Calculated properties

compound & symmetry & functional & remark & highest polar longitudinal frequency [cm-1] \\
\hline
monoclinic LiHoO2 & No. 14 & r2SCAN & - & 708 \\
monoclinic SrAgScS3 & No. 11 & r2SCAN & - & 346 \\
trigonal YCu3(OH)6Cl3 & No. 164 & r2SCAN and HSE06 & - & 3599 \\
trigonal BiAlTeO6 & No. 163 & r2SCAN & - & 756 \\
gamma-Fe2WO6 & - & r2SCAN+U and HSE06 & - & 839 \\
AlV3O9 & C2/c & r2SCAN & - & 1067 \\
belovite-type NaSr3Gd(PO4)3F & - & r2SCAN and HSE06 & - & 1136 \\
monoclinic Rb2Zn3O4 & No. 15 & r2SCAN & - & 575 \\
Rb2PaF7 & C2/c & r2SCAN & - & 541 \\
AlGeO3 & P-31m & r2SCAN & - & 855 \\
orthorhombic SrMg2CrN4 & No. 31 & r2SCAN & - & 912 \\
orthorhombic CaTi2O4 & No. 63 & PBEsol+U & - & 745 \\
weberite-type La3TaO7 & No. 63 & r2SCAN & has imaginary modes & 650 \\
monoclinic NdGeBO5 & No. 14 & r2SCAN & - & 1208 \\
orthorhombic Zn2GaTaN4 & No. 31 & r2SCAN & - & 825 \\
ZnCr2Se4 & Fd-3m & r2SCAN and HSE06 & - & 297 \\
rhombohedral Ag3SF & No. 146 & r2SCAN & - & 303 \\
MnAl2O4 spinel & No. 227 & PBEsol+U & - & 788 \\
YCrO4 & I41/a & r2SCAN+U and HSE06 & - & 918 \\
trigonal Bi2Mg4O9 & No. 165 & r2SCAN & - & 651 \\
SrLaFeRuO6 & Pc & r2SCAN+U and HSE06 & - & 741 \\
hexagonal Pr4NS3Cl3 & No. 186 & r2SCAN & - & 541 \\
orthorhombic MgPdPt2O6 & No. 65 & r2SCAN & - & 737 \\
CdCl2-type NiCl2 & - & r2SCAN+U+rVV10 and HSE06 & - & 301 \\